At the rSCAN level, cubic Rb4MoS4 (space group #215) (+3.6% shear, axes [110] and [001]) shows a magnetic moment of 0.22 Bohr magnetons per atom. According to HSEsol, monoclinic HfZrVTe6 (space group #8) (AFM, alternating (110) planes) has a magnetic moment of 0.00 Bohr magnetons per atom.